First-principles data

Formula & System & Method & Remark & ΔE_r (each adsorbed species calculated separately) [eV] \\
\hline
surface reaction MoI3_ads → MoI2_ads + I_ads on single-crystal Mo(110) & - & r2SCAN+rVV10//rev-vdW-DF2 & this method puts whole depositions too far uphill; a bond is so stretched that an adsorbate may be little more than its pieces & -0.31 \\
reaction Ru(cymene)(tmm)* + O* → Ru(tmm)* + cyclo[C(CH(CH3)2)CH(O)CHC(CH3)CHCH]* on Ru(0001) & cymene: p-cymene, tmm: trimethylenemethane & r2SCAN+rVV10//rev-vdW-DF2 & this method puts whole depositions too far uphill & -1.71 \\